1. Cu4Al4S4Te3Se (Pm): HSE E_mix (ref. CuAlSTe and CuAlSSe, both Ama2) -3.320 meV atom⁻¹
2. Cu2Al2S2TeSe (Pm): GGA-PBEsol E_mix (ref. CuAlSTe and CuAlSSe, both Ama2) 2.930 meV atom⁻¹